cubic Ti7WN8 (#225), (100) face / RPA, on RPBE's structures / adsorption energy of CO in the RPA: -1.26 eV
W3Mo3Te8 (R3), (10-11) surface, sites: 2 / RPA, on RPBE's structures (remark: relaxed again to a volume 8% larger than its try's) / adsorption energy of CO in the RPA: -1.45 eV
rhombohedral Zr3Sn2C2 (#166), (0001) face, sites: 1 / RPA, on RPBE's structures / adsorption energy of CO in the RPA: 0.02 eV
LiNiAl2 (Fm-3m), (110) surface, sites: 2 / RPA, on RPBE's structures / adsorption energy of CO in the RPA: -1.02 eV